Simulation summary

DFT (PBEsol) gives hexagonal ordered Zr0.5Ti0.5N (P-6m2, #187) a volume of 10.7 Å³ per atom.
DFT-LDA predicts that tetragonal TiSiO4 (I-4, #82) has a volume of 20.1 Å³ per atom.
DFT (PBE) predicts that tetragonal B8As4BiSb3 (I-4m2, #119) has a volume of 16.3 Å³ per atom.
r2SCAN meta-GGA gives YHfNi4 (F-43m) a volume of 14.2 Å³ per atom.
DFT (PBE) predicts that orthorhombic In3Ga2P3As2 (Imm2, #44) has a volume of 25.3 Å³ per atom.
DFT (PBEsol) predicts that Li8In4AlGaAs2 (C2/m) has a volume of 17.3 Å³ per atom.
DFT (PBE) gives rhombohedral La4HfZr3O14 (R-3m, #166) a volume of 14.5 Å³ per atom.
vdW-DF2 gives BaCaSn2O6 (Fm-3m) a volume of 15.1 Å³ per atom.
SevenNet-l3i5+D3(BJ) (machine-learned potential) gives rhombohedral Bi4Sn3GeO14 (R-3m, #166) a volume of 13.4 Å³ per atom.
PET-OMat-S (machine-learned potential) gives cubic MoNiSi (F-43m, #216) a volume of 14.5 Å³ per atom.
r2SCAN meta-GGA gives monoclinic ZnGa2Te4 (C2, #5) a volume of 30.8 Å³ per atom.
GFN1-xTB (tight binding) gives monoclinic Si8GeC5Sn2 (Cm, #8) a volume of 15.7 Å³ per atom.